First-principles data

r2SCAN+rVV10 run on rhombohedral NbBS in #166 finished: mass density = 5.33 g cm⁻³, decomposition energy (negative if stable) = 18 meV per atom, cohesion energy = 6.44 eV/atom, DOS(E_F) = 0.19 per eV per atom
r2SCANh run on LuWO4 in P2/c finished: calculated E_g = 1.28 eV
HSE06 run on Ge2SiAs3 in C2/m finished: calculated minimum direct band gap = 1.37 eV, calculated fundamental gap including spin–orbit effects = 1.05 eV
HSEsol run on monoclinic Pb7MnGa16Te16Se16 in #5 finished: V/N = 28.7 Å3/atom
r2SCAN+rVV10 run on tetragonal CdZnGe2As4 in #82 finished: bulk elastic modulus = 68 GPa
r²SCAN run on WNi in P21/m, (001) surface, no spin finished: workfunction = 5.14 eV
r2SCAN+rVV10 run on cubic Sc2OsZn in #225 finished: V/N = 17.0 Å3/atom
r2SCAN+U run on triclinic NaLiMn2Fe4(PO4)6 in #1 finished: maximum local moment m_max = 4.19 μ_B, magnetization = 0.00 T, energy by which FM order is favored over the best competing order = -21 meV per magnetic atom
r²SCAN run on orthorhombic ZrTa2C2 in #71, (103) facet finished: surface energy per unit area = 2.20 J/m²
the study of adsorption in HSE06 (starting from r2SCAN's structures) run on hexagonal Zn2InGaO5 in #194, (10-10) facet (remark: at this coverage) finished: ΔE_H* (HSE06) = 0.23 eV
r²SCAN run on cubic CuBe4Al in #216, (100) facet finished: workfunction = 4.72 eV
HSE06 run on hexagonal K3Ta3O6(BO3)2 in #189 finished: formation energy per atom = -2.73 eV/atom